DFT results

formula	space group	functional	calculated band gap [eV]
ZnTlAlSe3Te	P1	GLLB-SC	1.29